Relaxed structures from a DFT study of Si2H6 adsorbed on Ni/Si-terminated NiSi(111) precovered with 8.6 CO per nm²

They can include metastable forms and reference structures, such as a clean host or a free molecule. Learned potentials proposed many of the starting structures, and made any amorphous part.

A slab (C10H6Ni42O10Si50), relaxed in rev-vdW-DF2 with the first 51 atoms held:
118
Lattice="12.2077 0 0 -3.6401 9.4845 0 0 0 27.5" pbc="T T F"
Si 10.925 0.632 6
Si 5.643 3.794 6
Si 0.36 6.955 6
Ni 10.224 2.833 6.214
Ni 4.942 5.995 6.214
Ni -0.341 9.156 6.214
Si 5.426 0.475 6.349
Si 0.144 3.637 6.349
Si 7.069 6.798 6.349
Si 1.746 1.488 6.425
Si 8.671 4.65 6.425
Si 3.389 7.811 6.425
Ni 3.874 2.291 6.56
Ni -1.409 5.453 6.56
Ni 5.516 8.614 6.56
Si 8.455 1.331 6.774
Si 3.172 4.492 6.774
Si -2.11 7.654 6.774
Ni 6.365 2.25 7.511
Ni 1.083 5.412 7.511
Ni 8.008 8.573 7.511
Ni -0.119 1.743 7.78
Ni 6.806 4.905 7.78
Ni 1.523 8.066 7.78
Si 9.998 2.662 8.517
Si 4.716 5.824 8.517
Si -0.567 8.985 8.517
Ni 2.372 1.702 8.731
Ni 9.297 4.863 8.731
Ni 4.015 8.025 8.731
Si 6.102 0.357 8.942
Si 4.499 2.505 8.866
Si 0.82 3.518 8.942
Si -0.783 5.667 8.866
Si 7.745 6.68 8.942
Si 6.142 8.828 8.866
Ni 8.229 1.16 9.077
Ni 2.947 4.321 9.077
Ni -2.336 7.483 9.077
Si 0.603 0.2 9.291
Si 7.528 3.361 9.291
Si 2.246 6.522 9.291
Ni 10.721 1.119 10.028
Ni 5.438 4.28 10.028
Ni 0.156 7.441 10.028
Ni 4.236 0.612 10.296
Ni -1.046 3.773 10.296
Ni 5.879 6.934 10.296
Si 2.147 1.531 11.033
Si 9.072 4.692 11.033
Si 3.789 7.854 11.033
Ni 8.355 6.859 11.21
Ni 6.683 0.58 11.286
Ni 1.386 3.736 11.292
Si 8.842 1.386 11.356
Si 5.196 2.418 11.431
Si 3.558 4.554 11.37
Si -1.704 7.674 11.403
Si 6.857 8.706 11.433
Ni 2.038 6.33 11.46
Ni 7.305 3.206 11.634
Si -0.071 5.54 11.575
Ni -3.249 9.472 11.621
Si -0.3 2.232 11.873
Si 6.499 5.417 11.889
Si 1.311 8.513 11.877
Ni 9.748 3.108 12.608
Ni 4.966 8.928 12.637
Ni -0.792 9.462 12.579
Ni 3.309 2.645 12.652
Ni -1.995 5.779 12.837
Ni 4.296 6.294 12.757
Si 8.153 6.604 13.518
Si 6.463 0.341 13.615
Si 2.207 6.612 13.707
Ni 5.877 2.596 13.811
Si 1.147 3.632 13.76
Si 0.944 0.439 13.869
Si 9.516 1.156 13.911
Si 7.91 3.83 13.871
Ni 7.418 8.825 13.859
Si 4.189 4.332 13.979
Si -1.093 7.554 13.987
Si 3.882 1.229 14.264
Ni -0.608 2.095 14.256
Ni 6.195 5.424 14.306
Si 5.368 7.569 14.329
Ni 1.034 8.536 14.289
Si -1.543 4.235 14.422
Ni 0.2 5.706 14.437
C 8.049 0.139 14.558
C 2.779 3.246 14.6
C -2.008 8.704 15.287
O 3.08 2.152 15.467
O 4.611 8.571 15.495
C 6.157 2.418 15.558
C 9.098 4.184 15.556
C 7.403 8.55 15.624
C -0.376 2.111 16.038
C 6.109 5.491 16.102
C 1.281 8.599 16.062
C 0.192 5.645 16.226
O -1.967 8.747 16.484
O 6.277 2.276 16.695
O 8.77 4.339 16.69
O 7.455 8.347 16.757
H 9.113 1.389 17.093
O -0.136 2.157 17.158
O 5.956 5.558 17.237
O 1.5 8.645 17.187
O 0.269 5.549 17.368
Si 8.86 1.076 18.538
H 7.632 0.232 18.616
H 10.023 0.284 19.038
H 7.411 3.803 19.387
H 9.833 3.914 19.604
Si 8.632 3.047 19.788
H 8.52 2.687 21.233

A slab (C10H6Ni42O10Si50), relaxed in rev-vdW-DF2 with the first 51 atoms held:
118
Lattice="12.2077 0 0 -3.6401 9.4845 0 0 0 27.5" pbc="T T F"
Si 10.925 0.632 6
Si 5.643 3.794 6
Si 0.36 6.955 6
Ni 10.224 2.833 6.214
Ni 4.942 5.995 6.214
Ni -0.341 9.156 6.214
Si 5.426 0.475 6.349
Si 0.144 3.637 6.349
Si 7.069 6.798 6.349
Si 1.746 1.488 6.425
Si 8.671 4.65 6.425
Si 3.389 7.811 6.425
Ni 3.874 2.291 6.56
Ni -1.409 5.453 6.56
Ni 5.516 8.614 6.56
Si 8.455 1.331 6.774
Si 3.172 4.492 6.774
Si -2.11 7.654 6.774
Ni 6.365 2.25 7.511
Ni 1.083 5.412 7.511
Ni 8.008 8.573 7.511
Ni -0.119 1.743 7.78
Ni 6.806 4.905 7.78
Ni 1.523 8.066 7.78
Si 9.998 2.662 8.517
Si 4.716 5.824 8.517
Si -0.567 8.985 8.517
Ni 2.372 1.702 8.731
Ni 9.297 4.863 8.731
Ni 4.015 8.025 8.731
Si 6.102 0.357 8.942
Si 4.499 2.505 8.866
Si 0.82 3.518 8.942
Si -0.783 5.667 8.866
Si 7.745 6.68 8.942
Si 6.142 8.828 8.866
Ni 8.229 1.16 9.077
Ni 2.947 4.321 9.077
Ni -2.336 7.483 9.077
Si 0.603 0.2 9.291
Si 7.528 3.361 9.291
Si 2.246 6.522 9.291
Ni 10.721 1.119 10.028
Ni 5.438 4.28 10.028
Ni 0.156 7.441 10.028
Ni 4.236 0.612 10.296
Ni -1.046 3.773 10.296
Ni 5.879 6.934 10.296
Si 2.147 1.531 11.033
Si 9.072 4.692 11.033
Si 3.789 7.854 11.033
Ni 8.365 6.87 11.205
Ni 6.693 0.589 11.275
Ni 1.393 3.734 11.279
Si 8.851 1.389 11.353
Si 5.217 2.423 11.426
Si 3.568 4.563 11.368
Si -1.699 7.694 11.407
Si 6.865 8.704 11.427
Si -0.127 5.545 11.501
Ni 7.322 3.208 11.632
Ni 1.989 6.314 11.551
Ni -3.246 9.475 11.613
Si -0.318 2.214 11.841
Si 6.545 5.423 11.874
Si 1.315 8.544 11.863
Ni 3.327 2.637 12.627
Ni 9.773 3.117 12.601
Ni 4.983 8.931 12.636
Ni -0.765 9.482 12.579
Ni 4.39 6.311 12.712
Ni -1.997 5.794 12.839
Si 8.186 6.627 13.523
Si 6.513 0.384 13.61
Si 1.2 3.475 13.655
Si 2.445 6.869 13.718
Ni 5.944 2.632 13.827
Si 0.98 0.438 13.855
Si 9.553 1.16 13.882
Si 7.974 3.86 13.867
Si 4.251 4.336 13.928
Ni 7.457 8.837 13.868
Ni 0.416 5.683 13.993
Si -1.035 7.559 13.973
Si 3.939 1.276 14.262
Ni -0.576 2.095 14.254
Ni 6.257 5.428 14.312
Si 5.431 7.579 14.329
Ni 1.073 8.606 14.296
Si -1.472 4.274 14.394
C 8.093 0.158 14.559
C 2.823 3.276 14.56
C -1.962 8.715 15.278
O 3.13 2.206 15.455
O 4.656 8.585 15.488
C 6.234 2.402 15.57
C 9.163 4.085 15.552
C 7.426 8.631 15.643
C 0.918 5.513 15.695
C -0.432 2.141 16.048
C 6.199 5.487 16.105
C 1.241 8.625 16.077
O -1.932 8.813 16.473
O 6.36 2.214 16.699
O 8.859 4.022 16.699
O 1.293 5.352 16.772
O 7.452 8.498 16.787
H -1.399 6.162 17.134
O -0.281 2.208 17.182
O 6.111 5.535 17.248
O 1.439 8.664 17.206
Si -1.899 6.192 18.546
H 8.85 6.505 18.498
H -1.71 4.827 19.122
H -0.899 9.146 19.305
Si -0.744 7.764 19.846
H 0.708 7.419 19.9
H -1.29 7.723 21.235

A slab (C10H6Ni42O10Si50), relaxed in rev-vdW-DF2 with the first 51 atoms held:
118
Lattice="12.2077 0 0 -3.6401 9.4845 0 0 0 27.5" pbc="T T F"
Si 10.925 0.632 6
Si 5.643 3.794 6
Si 0.36 6.955 6
Ni 10.224 2.833 6.214
Ni 4.942 5.995 6.214
Ni -0.341 9.156 6.214
Si 5.426 0.475 6.349
Si 0.144 3.637 6.349
Si 7.069 6.798 6.349
Si 1.746 1.488 6.425
Si 8.671 4.65 6.425
Si 3.389 7.811 6.425
Ni 3.874 2.291 6.56
Ni -1.409 5.453 6.56
Ni 5.516 8.614 6.56
Si 8.455 1.331 6.774
Si 3.172 4.492 6.774
Si -2.11 7.654 6.774
Ni 6.365 2.25 7.511
Ni 1.083 5.412 7.511
Ni 8.008 8.573 7.511
Ni -0.119 1.743 7.78
Ni 6.806 4.905 7.78
Ni 1.523 8.066 7.78
Si 9.998 2.662 8.517
Si 4.716 5.824 8.517
Si -0.567 8.985 8.517
Ni 2.372 1.702 8.731
Ni 9.297 4.863 8.731
Ni 4.015 8.025 8.731
Si 6.102 0.357 8.942
Si 4.499 2.505 8.866
Si 0.82 3.518 8.942
Si -0.783 5.667 8.866
Si 7.745 6.68 8.942
Si 6.142 8.828 8.866
Ni 8.229 1.16 9.077
Ni 2.947 4.321 9.077
Ni -2.336 7.483 9.077
Si 0.603 0.2 9.291
Si 7.528 3.361 9.291
Si 2.246 6.522 9.291
Ni 10.721 1.119 10.028
Ni 5.438 4.28 10.028
Ni 0.156 7.441 10.028
Ni 4.236 0.612 10.296
Ni -1.046 3.773 10.296
Ni 5.879 6.934 10.296
Si 2.147 1.531 11.033
Si 9.072 4.692 11.033
Si 3.789 7.854 11.033
Ni 8.357 6.859 11.205
Ni 6.679 0.579 11.288
Ni 1.387 3.739 11.296
Si 8.838 1.379 11.351
Si 5.192 2.419 11.433
Si 3.561 4.557 11.377
Si -1.703 7.678 11.398
Si 6.86 8.703 11.434
Ni 2.041 6.33 11.464
Ni 7.304 3.205 11.632
Si -0.07 5.544 11.566
Ni -3.248 9.473 11.624
Si -0.295 2.234 11.87
Si 6.503 5.418 11.89
Si 1.307 8.509 11.876
Ni 9.751 3.106 12.593
Ni 4.968 8.914 12.639
Ni -0.793 9.466 12.581
Ni 3.304 2.653 12.658
Ni -1.994 5.782 12.826
Ni 4.298 6.29 12.773
Si 8.165 6.616 13.516
Si 6.462 0.322 13.61
Si 2.211 6.602 13.723
Ni 5.883 2.581 13.806
Si 1.154 3.636 13.784
Si 0.947 0.448 13.875
Si 9.518 1.15 13.882
Si 7.916 3.82 13.865
Ni 7.421 8.825 13.867
Si 4.202 4.329 14.002
Si -1.102 7.558 13.979
Ni -0.613 2.094 14.249
Si 3.894 1.231 14.257
Ni 6.223 5.423 14.306
Si 5.36 7.566 14.349
Ni 1.027 8.526 14.288
Si -1.534 4.238 14.396
Ni 0.194 5.719 14.448
C 8.053 0.142 14.551
C 2.789 3.245 14.617
C -2.023 8.698 15.285
O 3.094 2.14 15.471
C 6.249 2.369 15.536
O 4.612 8.589 15.503
C 9.135 4.08 15.561
C 7.376 8.595 15.639
C -0.513 2.1 16.044
C 6.279 5.467 16.095
C 1.205 8.677 16.064
C 0.029 5.674 16.229
O -1.988 8.728 16.483
O 6.442 2.184 16.656
O 8.858 4.068 16.717
O 7.406 8.448 16.781
H 3.185 6.243 16.905
O -0.417 2.123 17.186
O 6.312 5.498 17.241
O 1.356 8.826 17.191
O -0.06 5.584 17.372
H 1.995 3.099 18.223
H 4.423 3.067 18.233
Si 3.22 6.019 18.394
Si 3.215 3.714 18.822
H 4.437 6.695 18.928
H 2.014 6.664 18.984
H 3.207 3.474 20.295

A slab (C10H6Ni42O10Si50), relaxed in rev-vdW-DF2 with the first 51 atoms held:
118
Lattice="12.2077 0 0 -3.6401 9.4845 0 0 0 27.5" pbc="T T F"
Si 10.925 0.632 6
Si 5.643 3.794 6
Si 0.36 6.955 6
Ni 10.224 2.833 6.214
Ni 4.942 5.995 6.214
Ni -0.341 9.156 6.214
Si 5.426 0.475 6.349
Si 0.144 3.637 6.349
Si 7.069 6.798 6.349
Si 1.746 1.488 6.425
Si 8.671 4.65 6.425
Si 3.389 7.811 6.425
Ni 3.874 2.291 6.56
Ni -1.409 5.453 6.56
Ni 5.516 8.614 6.56
Si 8.455 1.331 6.774
Si 3.172 4.492 6.774
Si -2.11 7.654 6.774
Ni 6.365 2.25 7.511
Ni 1.083 5.412 7.511
Ni 8.008 8.573 7.511
Ni -0.119 1.743 7.78
Ni 6.806 4.905 7.78
Ni 1.523 8.066 7.78
Si 9.998 2.662 8.517
Si 4.716 5.824 8.517
Si -0.567 8.985 8.517
Ni 2.372 1.702 8.731
Ni 9.297 4.863 8.731
Ni 4.015 8.025 8.731
Si 6.102 0.357 8.942
Si 4.499 2.505 8.866
Si 0.82 3.518 8.942
Si -0.783 5.667 8.866
Si 7.745 6.68 8.942
Si 6.142 8.828 8.866
Ni 8.229 1.16 9.077
Ni 2.947 4.321 9.077
Ni -2.336 7.483 9.077
Si 0.603 0.2 9.291
Si 7.528 3.361 9.291
Si 2.246 6.522 9.291
Ni 10.721 1.119 10.028
Ni 5.438 4.28 10.028
Ni 0.156 7.441 10.028
Ni 4.236 0.612 10.296
Ni -1.046 3.773 10.296
Ni 5.879 6.934 10.296
Si 2.147 1.531 11.033
Si 9.072 4.692 11.033
Si 3.789 7.854 11.033
Ni 8.355 6.859 11.21
Ni 6.683 0.58 11.286
Ni 1.385 3.736 11.292
Si 8.842 1.386 11.356
Si 5.196 2.418 11.431
Si 3.558 4.554 11.37
Si -1.704 7.674 11.403
Si 6.857 8.706 11.433
Ni 2.038 6.33 11.459
Ni 7.305 3.207 11.634
Si -0.071 5.54 11.575
Ni -3.249 9.472 11.622
Si -0.301 2.232 11.874
Si 6.5 5.417 11.889
Si 1.311 8.513 11.877
Ni 9.747 3.108 12.61
Ni 4.966 8.928 12.637
Ni -0.792 9.462 12.579
Ni 3.309 2.645 12.652
Ni -1.995 5.779 12.837
Ni 4.296 6.294 12.756
Si 8.153 6.605 13.518
Si 6.462 0.34 13.614
Si 2.207 6.611 13.706
Ni 5.876 2.595 13.81
Si 1.147 3.631 13.761
Si 0.942 0.439 13.869
Si 9.515 1.155 13.912
Si 7.91 3.829 13.872
Ni 7.417 8.825 13.86
Si 4.188 4.332 13.979
Si -1.093 7.553 13.987
Si 3.881 1.228 14.263
Ni -0.609 2.095 14.258
Ni 6.195 5.423 14.306
Si 5.368 7.569 14.328
Ni 1.033 8.535 14.289
Si -1.544 4.236 14.424
Ni 0.201 5.706 14.438
C 8.048 0.138 14.558
C 2.779 3.245 14.6
C -2.009 8.704 15.287
O 3.08 2.151 15.467
O 4.61 8.569 15.494
C 6.157 2.415 15.557
C 9.097 4.182 15.559
C 7.401 8.551 15.624
C -0.379 2.112 16.04
C 6.11 5.492 16.102
C 1.278 8.597 16.062
C 0.194 5.643 16.227
O -1.968 8.747 16.484
O 6.278 2.27 16.694
O 8.769 4.333 16.693
O 7.453 8.35 16.757
H 9.11 1.387 17.089
O -0.143 2.159 17.161
O 5.96 5.564 17.237
O 1.494 8.642 17.187
O 0.271 5.545 17.369
Si 8.853 1.062 18.53
H 7.642 0.193 18.595
H 10.028 0.291 19.035
H 7.346 3.761 19.358
H 9.76 3.91 19.631
Si 8.57 3.023 19.785
H 8.43 2.657 21.226

A slab (C10H6Ni42O10Si50), relaxed in rev-vdW-DF2 with the first 51 atoms held:
118
Lattice="12.2077 0 0 -3.6401 9.4845 0 0 0 27.5" pbc="T T F"
Si 10.925 0.632 6
Si 5.643 3.794 6
Si 0.36 6.955 6
Ni 10.224 2.833 6.214
Ni 4.942 5.995 6.214
Ni -0.341 9.156 6.214
Si 5.426 0.475 6.349
Si 0.144 3.637 6.349
Si 7.069 6.798 6.349
Si 1.746 1.488 6.425
Si 8.671 4.65 6.425
Si 3.389 7.811 6.425
Ni 3.874 2.291 6.56
Ni -1.409 5.453 6.56
Ni 5.516 8.614 6.56
Si 8.455 1.331 6.774
Si 3.172 4.492 6.774
Si -2.11 7.654 6.774
Ni 6.365 2.25 7.511
Ni 1.083 5.412 7.511
Ni 8.008 8.573 7.511
Ni -0.119 1.743 7.78
Ni 6.806 4.905 7.78
Ni 1.523 8.066 7.78
Si 9.998 2.662 8.517
Si 4.716 5.824 8.517
Si -0.567 8.985 8.517
Ni 2.372 1.702 8.731
Ni 9.297 4.863 8.731
Ni 4.015 8.025 8.731
Si 6.102 0.357 8.942
Si 4.499 2.505 8.866
Si 0.82 3.518 8.942
Si -0.783 5.667 8.866
Si 7.745 6.68 8.942
Si 6.142 8.828 8.866
Ni 8.229 1.16 9.077
Ni 2.947 4.321 9.077
Ni -2.336 7.483 9.077
Si 0.603 0.2 9.291
Si 7.528 3.361 9.291
Si 2.246 6.522 9.291
Ni 10.721 1.119 10.028
Ni 5.438 4.28 10.028
Ni 0.156 7.441 10.028
Ni 4.236 0.612 10.296
Ni -1.046 3.773 10.296
Ni 5.879 6.934 10.296
Si 2.147 1.531 11.033
Si 9.072 4.692 11.033
Si 3.789 7.854 11.033
Ni 8.354 6.859 11.21
Ni 6.683 0.58 11.286
Ni 1.388 3.737 11.29
Si 8.842 1.386 11.356
Si 5.196 2.418 11.428
Si 3.56 4.556 11.37
Si -1.705 7.672 11.402
Si 6.856 8.706 11.434
Ni 2.038 6.33 11.46
Ni 7.306 3.207 11.634
Si -0.071 5.539 11.577
Ni -3.249 9.471 11.62
Si -0.3 2.232 11.871
Si 6.501 5.418 11.89
Si 1.31 8.513 11.876
Ni 3.31 2.647 12.65
Ni 9.747 3.11 12.61
Ni 4.966 8.928 12.64
Ni -0.793 9.461 12.578
Ni -1.996 5.777 12.839
Ni 4.298 6.296 12.759
Si 8.155 6.607 13.521
Si 6.464 0.34 13.613
Si 2.211 6.618 13.709
Ni 5.875 2.595 13.805
Si 1.149 3.634 13.753
Si 0.944 0.434 13.868
Si 9.517 1.158 13.91
Si 7.91 3.827 13.874
Ni 7.416 8.825 13.863
Si 4.191 4.333 13.978
Si -1.093 7.552 13.985
Si 3.876 1.229 14.26
Ni -0.603 2.096 14.251
Ni 6.2 5.423 14.308
Si 5.367 7.57 14.334
Ni 1.032 8.539 14.29
Si -1.544 4.235 14.426
Ni 0.203 5.706 14.43
C 8.049 0.143 14.56
C 2.779 3.248 14.596
C -2.014 8.696 15.287
O 3.077 2.153 15.464
O 4.61 8.575 15.498
C 6.144 2.395 15.552
C 9.103 4.154 15.571
C 7.389 8.589 15.632
C -0.326 2.118 16.027
C 6.127 5.467 16.104
C 1.259 8.62 16.064
C 0.222 5.647 16.219
O -1.978 8.732 16.484
O 6.252 2.231 16.686
O 8.783 4.263 16.711
O 7.432 8.427 16.772
O -0.039 2.168 17.136
O 5.994 5.502 17.242
O 1.457 8.689 17.191
H 9.16 1.283 17.25
O 0.325 5.559 17.36
H 3.95 7.798 18.453
Si 8.949 1.197 18.732
H 7.798 2.075 19.089
H 10.177 1.722 19.399
H 6.18 7.686 19.4
Si 4.908 8.464 19.386
H 4.324 8.448 20.76
